Calculated properties

With r2SCAN meta-GGA, we obtain for a vanadium interstitial defect in zinc-blende SiGe (an ordered alloy, net spin 4 μB at charge +1 and 3 μB at charge 0, in a metastable form at charge 0) (remark: a lower electronic state was found) a mass-weighted displacement ΔQ between charge states +1 and 0 of 1.14 amu^½ Å and a peak atomic displacement for the +1/0 charge-state pair of 0.06 Å.

Calculations on missing O atom near the interface of amorphous HfO2 with amorphous InGaZnO4 (5.1 Å into the amorphous InGaZnO4 from interface 1, at a site bonded to 2 Ga + 1 In + 1 Zn) with HSE06 hybrid DFT (remark: one site in one model; one charge is only metastable; the glass itself may hold the carrier; the defect moves or rebonds away from this site; not converged with the cell's size; a lower structure may be missing; this method missed its lab check; includes rebonding) yield a mass-weighted displacement ΔQ between charge states +2 and 0 of 25.1 amu^½ Å.

With HSE06 hybrid DFT, we obtain for a vacancy of Si in alpha-quartz SiO2 [P3221] (net spin 1 μB at charge -1 and 0 μB at charge -2, in a metastable form at charge -1) (remark: one charge is never the lowest (negative U)) a mass-weighted displacement ΔQ between charge states -1 and -2 of 2.30 amu^½ Å and a peak atomic displacement for the -1/-2 charge-state pair of 0.24 Å.

Calculations on an O-site vacancy neighboring a H interstitial defect in wurtzite zinc oxide (net spin 0 μB at charge +3 and 1 μB at charge +2, in a metastable form at charge +3) with HSE06 hybrid DFT (remark: one charge is never the lowest (negative U); the pair isn't bound at some charges) yield a mass-weighted displacement ΔQ between charge states +3 and +2 of 7.03 amu^½ Å and a peak atomic displacement for the +3/+2 charge-state pair of 0.64 Å.

With HSE06 hybrid DFT, we obtain for interstitial F in wurtzite GaN [P63mc] (net spin 1 μB at charge 0 and 0 μB at charge -1) (remark: one charge is never the lowest (negative U)) a mass-weighted displacement ΔQ between charge states 0 and -1 of 5.77 amu^½ Å and a peak atomic displacement for the 0/-1 charge-state pair of 0.56 Å.

Calculations on C-site S in 4H-silicon carbide [P6_3mc] (on the hexagonal site of C, net spin 0 μB at charge +2 and 1 μB at charge +1) with r2SCAN meta-GGA yield a mass-weighted displacement ΔQ between charge states +2 and +1 of 1.26 amu^½ Å and a peak atomic displacement for the +2/+1 charge-state pair of 0.20 Å.

With HISS, we obtain for Hf-site Au in baddeleyite-type hafnium oxide (net spin 1 μB at charge 0 and 0 μB at charge -1) (remark: one charge is never the lowest (negative U)) a mass-weighted displacement ΔQ between charge states 0 and -1 of 3.58 amu^½ Å and a peak atomic displacement for the 0/-1 charge-state pair of 0.18 Å.

Calculations on a Rh interstitial defect in beta-silicon nitride (net spin 1 μB at charge -2 and 0 μB at charge -3) with HISS (remark: one charge is never the lowest (negative U); the same atoms are lower as another defect) yield a mass-weighted displacement ΔQ between charge states -2 and -3 of 2.05 amu^½ Å and a peak atomic displacement for the -2/-3 charge-state pair of 0.27 Å.

With DD-r2SCAN, we obtain for N on O's site in InGaZnO4 [P2/m] (with its cations ordered, on the O site with 2 Ga + 2 Zn neighbours at a mean 2.03 Å, net spin 2 μB at charge +1 and 1 μB at charge 0, in a metastable form at charge +1) (remark: one charge is never the lowest (negative U)) a mass-weighted displacement ΔQ between charge states +1 and 0 of 2.71 amu^½ Å and a peak atomic displacement for the +1/0 charge-state pair of 0.17 Å.

With HSE06 hybrid DFT, we obtain for B on a lattice site neighboring a single vacancy in silicon-I (net spin 0 μB at charge +1 and 1 μB at charge 0) a mass-weighted displacement ΔQ between charge states +1 and 0 of 3.65 amu^½ Å and a peak atomic displacement for the +1/0 charge-state pair of 0.36 Å.

Calculations on Ga on a lattice site in diamond (carbon) (net spin 1 μB at charge 0 and 0 μB at charge -1) with r2SCAN meta-GGA yield a mass-weighted displacement ΔQ between charge states 0 and -1 of 0.46 amu^½ Å and a peak atomic displacement for the 0/-1 charge-state pair of 0.04 Å.

Calculations on O-site P in periclase (magnesium oxide) (net spin 2 μB at charge +1 and 1 μB at charge 0) with HSE06 hybrid DFT yield a mass-weighted displacement ΔQ between charge states +1 and 0 of 1.49 amu^½ Å and a peak atomic displacement for the +1/0 charge-state pair of 0.12 Å.

Calculations on a Si-site vacancy in hafnon (hafnium silicate) (net spin 4 μB at charge +2 and 3 μB at charge +1, in a metastable form at charge +1) with HISS (remark: the same atoms are lower as another defect) yield a mass-weighted displacement ΔQ between charge states +2 and +1 of 3.37 amu^½ Å and a peak atomic displacement for the +2/+1 charge-state pair of 0.18 Å.

With HSE06 hybrid DFT, we obtain for an O dangling bond (backed by one Si) near the interface of SiO2 on Si(111) (4.2 Å into the amorphous SiO2 from interface 1) (remark: one site in one model; one charge is only metastable; the defect moves or rebonds away from this site; this method missed its lab check; includes rebonding) a mass-weighted displacement ΔQ between charge states +1 and -1 of 8.5 amu^½ Å.

Calculations on a La-site vacancy in A-type lanthanum oxide (net spin 1 μB at charge -2 and 0 μB at charge -3) with r2SCAN meta-GGA (remark: one charge is never the lowest (negative U)) yield a mass-weighted displacement ΔQ between charge states -2 and -3 of 3.54 amu^½ Å and a peak atomic displacement for the -2/-3 charge-state pair of 0.25 Å.

Calculations on V_O near the nitrided SiO2/polar-face 4H-SiC interface (3.0 Å into the amorphous SiO2 from interface 1, the Si face, (0001), of 4H-SiC against nitrided SiO2, at a site bonded to 2 Si) with HSE06 hybrid DFT (remark: one site in one model; a metastable level; this method missed its lab check; includes rebonding) yield a mass-weighted displacement ΔQ between charge states +1 and 0 of 9.0 amu^½ Å.

Calculations on Al-site Y neighboring an Al-site vacancy in wurtzite aluminum nitride (net spin 2 μB at charge -1 and 1 μB at charge -2, in a metastable form at charge -2) with HISS yield a mass-weighted displacement ΔQ between charge states -1 and -2 of 1.71 amu^½ Å and a peak atomic displacement for the -1/-2 charge-state pair of 0.28 Å.

With HSE06 hybrid DFT, we obtain for missing O atom near the interface of amorphous Al2O3 with amorphous InGaZn4O7 (1.9 Å into the amorphous Al2O3 from interface 1, at a site bonded to 4 Al) (remark: one site in one model; one charge is only metastable; not converged with the cell's size; a lower structure may be missing; this method missed its lab check; includes rebonding) a mass-weighted displacement ΔQ between charge states +2 and 0 of 11.5 amu^½ Å.

Calculations on an O interstitial in corundum (alumina) (net spin 2 μB at charge +2 and 1 μB at charge +1) with HISS (remark: the same atoms are lower as another defect; the spin is unsure) yield a mass-weighted displacement ΔQ between charge states +2 and +1 of 2.24 amu^½ Å and a peak atomic displacement for the +2/+1 charge-state pair of 0.22 Å.

With HSE06 hybrid DFT, we obtain for an O vacancy near the interface of HfO2/SiO2 on Si(001) (1.3 Å into the amorphous SiO2 from interface 4, the lower (001) face of Si against SiO2, at a site bonded to 2 Si) (remark: one site in one model; one charge is only metastable; this method missed its lab check; includes rebonding) a mass-weighted displacement ΔQ between charge states +2 and 0 of 10.9 amu^½ Å.

Calculations on interstitial H near the interface of h-BN on monolayer MoS2 (0.5 Å into the h-BN from interface 1, bonded to 1 N at charge +1, bonded to 1 S at charge -1) with HSE06+D3(BJ) (remark: one site in one model; includes a wider rearrangement of the stack; not converged with the cell's size; this method missed its lab check; includes rebonding) yield a mass-weighted displacement ΔQ between charge states +1 and -1 of 85.1 amu^½ Å.

With DD-r2SCAN, we obtain for a N-site vacancy in sinoite (disilicon dinitride oxide) (net spin 0 μB at charge +3 and 1 μB at charge +2) (remark: the same atoms are lower as another defect; one charge is never the lowest (negative U)) a mass-weighted displacement ΔQ between charge states +3 and +2 of 5.74 amu^½ Å and a peak atomic displacement for the +3/+2 charge-state pair of 0.81 Å.

With HSE06 hybrid DFT, we obtain for a vacant N site near the interface of Si3N4 on both polar faces of Al0.25Ga0.75N (5.3 Å into the amorphous Si3N4 from interface 2, the N face, (000-1), of Al0.25Ga0.75N against Si3N4, at a site bonded to 3 Si) (remark: one site in one model; includes a wider rearrangement of the stack; not converged with the cell's size; this method missed its lab check; includes rebonding) a mass-weighted displacement ΔQ between charge states +3 and +1 of 14.9 amu^½ Å.